Simulation summary

formula  space group  system  theory  remark  result  measured
Rb3KZn2Ge2 (rubidium potassium zinc germanide)  #6  -  MS-PBEl  -  calculated maximum bandgap in the neighbourhood of the Fermi energy 0.630 eV; calculated gap between the highest occupied and lowest unoccupied levels 0.630 eV  -
BaZrAs2O8  P-3  -  HSE06  -  calculated maximum bandgap in the neighbourhood of the Fermi energy 5.961 eV; calculated gap between the highest occupied and lowest unoccupied levels 5.961 eV  -
Ba4PdP2  I-42d  Cu substituting for Pd, 1 in 4  HSE06  -  calculated maximum bandgap in the neighbourhood of the Fermi energy 0.911 eV; calculated gap between the highest occupied and lowest unoccupied levels 0.000 eV  -
BaCoSe2O8  #148  nitrogen incorporated on the oxygen sublattice (4-fold site), 1 out of 24  r2SCANh  -  calculated maximum bandgap in the neighbourhood of the Fermi energy 2.398 eV; calculated gap between the highest occupied and lowest unoccupied levels 0.224 eV; total spin moment per cell 10 Bohr magnetons; highest spin moment of any atom 2.865 Bohr magnetons  -
NaTl2AlF6 (sodium thallium aluminum fluoride)  #225  -  r2SCAN+D3(BJ)  -  calculated maximum bandgap in the neighbourhood of the Fermi energy 4.893 eV; calculated gap between the highest occupied and lowest unoccupied levels 4.893 eV  -
BaBi2O6 (barium bismuth oxide)  #162  sulfur incorporated on the oxygen sublattice, 1 out of 18  HSE06  -  calculated maximum bandgap in the neighbourhood of the Fermi energy 2.090 eV; calculated gap between the highest occupied and lowest unoccupied levels 2.090 eV  undoped BaBi2O6 (P-31m): optical gap 2.6 eV (diffuse reflectance)
Rb2ThPbS4  P2/m  -  r2SCAN  -  calculated maximum bandgap in the neighbourhood of the Fermi energy 2.263 eV; calculated gap between the highest occupied and lowest unoccupied levels 2.263 eV  -
Pb4S2SeTe  #99  antimony incorporated on the tellurium sublattice, 1 out of 4  HSE06  -  calculated maximum bandgap in the neighbourhood of the Fermi energy 0.379 eV; calculated gap between the highest occupied and lowest unoccupied levels 0.000 eV  -
KVS2O8  C2/m  neutral V interstitial, 36-atom cell  LDA+U  -  calculated maximum bandgap in the neighbourhood of the Fermi energy 0.967 eV; calculated gap between the highest occupied and lowest unoccupied levels 0.000 eV  -
Pb2Sn2SeTe3  #166  -  WC  -  calculated maximum bandgap in the neighbourhood of the Fermi energy 0.251 eV; calculated gap between the highest occupied and lowest unoccupied levels 0.251 eV  -
MgCd4S3Se2  #8  mercury incorporated on the cadmium sublattice (site 4 of 4), 1 out of 16  HSE06  -  calculated maximum bandgap in the neighbourhood of the Fermi energy 2.004 eV; calculated gap between the highest occupied and lowest unoccupied levels 2.004 eV  -
CuNbO3 (copper niobium oxide)  #2  -  GW (G0W0@r2SCAN)  -  calculated maximum bandgap in the neighbourhood of the Fermi energy 1.937 eV; calculated gap between the highest occupied and lowest unoccupied levels 1.937 eV  CuNbO3 (monoclinic, C2/m): band gap 2.0 eV
Pb7SSe2Te4  #1  neutral lead vacancy defect (site 1 of 7), 28-atom host supercell  PBEsol  -  calculated maximum bandgap in the neighbourhood of the Fermi energy 0.482 eV; calculated gap between the highest occupied and lowest unoccupied levels 0.000 eV  -
MgCd2ZnO4 (magnesium cadmium zinc oxide)  #8  neutral zinc vacancy defect (site 1 of 2), 32-atom host supercell  HSE06  -  calculated maximum bandgap in the neighbourhood of the Fermi energy 0.831 eV; calculated gap between the highest occupied and lowest unoccupied levels 0.310 eV; total spin moment per cell 2 Bohr magnetons; highest spin moment of any atom 0.772 Bohr magnetons  -
Cd2HgZn3Se6  Cm  -  GW (G0W0@r2SCAN)  -  calculated maximum bandgap in the neighbourhood of the Fermi energy 1.280 eV; calculated gap between the highest occupied and lowest unoccupied levels 1.280 eV  -
K3HWOS4  #31  iodine incorporated on the sulfur sublattice (site 2 of 3), 1 out of 16  AM05  -  calculated maximum bandgap in the neighbourhood of the Fermi energy 2.112 eV; calculated gap between the highest occupied and lowest unoccupied levels 0.404 eV  -
Rb2Sb2Al2O7  #164  chlorine incorporated on the oxygen sublattice (5-fold site), 1 out of 14  PBE0  doubtful  calculated maximum bandgap in the neighbourhood of the Fermi energy 2.218 eV  -
W3MoS2Se6  #8  neutral selenium-on-sulfur antisite defect, 24-atom host supercell  LDA  -  calculated maximum bandgap in the neighbourhood of the Fermi energy 0.888 eV; calculated gap between the highest occupied and lowest unoccupied levels 0.888 eV  -
RbCl (rubidium chloride)  #160  selenium incorporated on the chlorine sublattice (site 2 of 2), 1 out of 14  HSE06  -  calculated maximum bandgap in the neighbourhood of the Fermi energy 2.663 eV; calculated gap between the highest occupied and lowest unoccupied levels 1.756 eV; total spin moment per cell 1 Bohr magnetons  undoped RbCl (rocksalt, Fm-3m): band gap 8.2 eV (80 K, direct, Γ15(3/2)-Γ1 interband threshold, optical absorption)
WSTe  -  neutral tellurium-on-tungsten antisite defect (12-fold site) in a sheet, 36-atom host supercell  HSE06  -  calculated maximum bandgap in the neighbourhood of the Fermi energy 0.692 eV; calculated gap between the highest occupied and lowest unoccupied levels 0.511 eV  -
C-type yttrium oxide  -  tantalum incorporated on the yttrium sublattice (site 1 of 2), 1 out of 16  HSE06  doubtful: the moment doesn't fit the electron count, so bands are partly filled on this k-mesh  calculated maximum bandgap in the neighbourhood of the Fermi energy 4.482 eV; calculated gap between the highest occupied and lowest unoccupied levels 0.000 eV; total spin moment per cell 1.75 Bohr magnetons; highest spin moment of any atom 1.024 Bohr magnetons  undoped Y2O3 (Ia-3): band gap 5.6 eV (approximate)
La2ScAlO6 (lanthanum scandium aluminum oxide)  #14  -  HISS  -  calculated maximum bandgap in the neighbourhood of the Fermi energy 6.693 eV; calculated gap between the highest occupied and lowest unoccupied levels 6.693 eV  -
PbTi2O5  Pmmn  neutral O vacancy (2-fold site), 32-atom cell  PBEsol  -  calculated maximum bandgap in the neighbourhood of the Fermi energy 1.623 eV; calculated gap between the highest occupied and lowest unoccupied levels 0.295 eV  -
double perovskite Sr2AlTaO6  Fm-3m  Cu substituting for Ta, 1 in 4  HSE06  -  calculated maximum bandgap in the neighbourhood of the Fermi energy 3.968 eV; calculated gap between the highest occupied and lowest unoccupied levels 1.149 eV  -